When the recoil ejection of O from the surface of bare amorphous HfO2 (kick along the outward normal to the O atom, which has 4 O-Hf bonds to the surface and lies 2.20 Å below the highest atom, 1.19 nm² cell at 0 K) is calculated with r²SCAN (remark: a learned potential made the glass), the ⟨d(O-Hf)⟩ to the surface before the kick is 2.23 Å, the initial Bader charge of the O recoil atom is -1.36 e and the mean Bader charge ⟨q_Hf⟩ of its bonding partners before the recoil is 2.58 e.